Simulation summary

Within r²SCAN, Ga₅PAs₄ (Cm, no. 8) is found to have a CBM effective mass of 0.07 m_e. Within r²SCAN+D3(BJ), Mo₄SSe₇ (Pm, no. 6) ((001) in-plane biaxial strain of +1.5%) is found to have a CBM effective mass of 0.67 m_e. Within optB88-vdW, AlPS₄ (I4̄, no. 82) is found to have a CBM effective mass of 0.78 m_e. In₂Sc₃Y₂N₇ (R3m, no. 160) ((0001) in-plane biaxial strain of +0.5%) was studied in PBEsol, where its CBM effective mass equals 0.44 m_e. rhombohedral WS₂ ((0001) in-plane biaxial strain of -0.75%) was studied in r²SCAN+D3(BJ), where its CBM effective mass equals 0.53 m_e. BaSrZr2O6 (Amm2) was studied in LDA, where its CBM effective mass equals 0.56 m_e. Within r²SCAN, Pb₃Cd₂Se₂Te₃ (Cm, no. 8) is found to have a CBM effective mass of 0.66 m_e. ZnMgAsF (P3m1, no. 156) was studied in PBE+D3(BJ), where its CBM effective mass equals 0.23 m_e. Ruddlesden-Popper SnSr₂O₄ (I4/mmm, no. 139) was studied in WC, where its CBM effective mass equals 0.35 m_e. Cs2HgS2O6 (R-3m) was studied in BLYP, where its CBM effective mass equals 0.44 m_e. Within PBE, InScO₃ (R3c, no. 161) ((101̄0) in-plane biaxial strain of -1.5%) is found to have a CBM effective mass of 0.40 m_e. LaLuAl2O6 (P4/mmm) was studied in PBEsol, where its CBM effective mass equals 0.49 m_e. Within PBE, Al₄YBN₆ (P3m1, no. 156) (pressure: 12 GPa) (remark: doubtful) is found to have a CBM effective mass of 1.73 m_e. T2-phase NbNaO₃ ((110) in-plane biaxial strain of +1%) was studied in PBEsol (remark: doubtful), where its CBM effective mass equals 0.39 m_e. In₂Te₅ (I4/m, no. 87) was studied in PBEsol, where its CBM effective mass equals 0.30 m_e. Within PBE, Cd₅Se₂Te₃ (I4̄m2, no. 119) is found to have a CBM effective mass of 0.05 m_e.